DFT results

We ran ωB97M-V//ωB97X-D3(BJ) on the gas-phase protolysis Cu(iPr-amd) + HCl → CuCl + HiPr-amd (HiPr-amd: N,N'-diisopropylacetamidine, iPr-amd: N,N'-diisopropylacetamidinate) (remark: this method missed its lab check on transition metals' reaction enthalpies) and found that its H(products) − H(reactants) at 298 K is -71.7 kJ/mol, its reaction Gibbs energy ΔrG at 100 °C and 1 bar is -77.9 kJ/mol, its reaction Gibbs energy ΔrG at 200 °C and 1 bar is -79.7 kJ/mol, its reaction Gibbs energy ΔrG at 300 °C and 1 bar is -81.5 kJ/mol and its reaction Gibbs energy ΔrG at 400 °C and 1 bar is -83.2 kJ/mol.